Computed values

Q: What does r2SCAN+D3(BJ) give for an atomically thin sheet of PtSSe (space group Cm) (2 layers)?
A: The cleaving energy is 0.45 J/m².

Q: What does SG4 give for Ca2Ni2Ga3 (space group C2/m)?
A: The DOS within ~0.2 eV of E_F is 0.423 states/eV per atom.

Task: estimate the HSE06 result for the (110) surface of Nb2VW (space group Fm-3m) (4.5 Å film).
Answer: DOS within ~0.2 eV of E_F 1.265 states/eV per atom

Q: What does r2SCAN give for a (0001)-oriented surface of MgMn2F6 (space group R-3) (5.1 Å film)?
A: The highest spin moment of any atom is 4.441 μ_B.